First-principles data

Formula	Case	Method	Remark	Result
gaseous phosphorus trifluoride (PF3)	F atom (bonded to P; one of 3 alike), isolated gas-phase molecule	all-electron r2SCAN ΔSCF on r2SCAN+rVV10 geometries	-	ΔBE(F 1s) vs. F bonded to H in HF(g) -0.23 eV
hydroxylated hexagonal La2O3(0001), with 10.0 OH per nm²	F atom (bonded to C; one of 6 alike) of intact adsorbed hexafluoroacetylacetone (enol), coverage 0.83 per nm²	r2SCAN ΔSCF on r2SCAN+rVV10 geometries	not checked against measurements; one of several forms of this termination; the surface is metastable, as it has a lower form; a bond of the surface opens; a little less sure, as it converged slowly	ΔE_B(F 1s) vs. F bonded to C in gas-phase Hhfac, mean of 6 alike atoms -2.44 eV; final-state (screening) part of the F 1s shift (relative to F bonded to C in gaseous Hhfac, a mean over 6 such atoms) -0.87 eV